[MACE-MPA-0 (machine-learned potential)] CoSe (cobalt selenide) (Cmcm), -1% isotropic strain within the (001) plane: energy relative to the unstrained structure = 2.181 meV atom⁻¹, half-trace of the in-plane stress tensor (compression negative) = -2.317 GPa